Formula  Symmetry  Case  Method  Minimum optical phonon frequency ω_min at the Γ point (imaginary modes negative) [cm^-1]  Orientation-averaged phonon thermal conductivity at 300 K [W m-1 K-1]  κ_ph(300 K) perpendicular to the c axis [W m-1 K-1]  c-axis lattice thermal conductivity at 300 K [W m-1 K-1]  Average κ_L at 300 K (isotopically pure) [W m-1 K-1]
InAl₂BN₄  P-42m, No. 111  [001] axis strained uniaxially by +2.4%  DFT (PBEsol)  203.7  44.70  46.98  40.14  45.07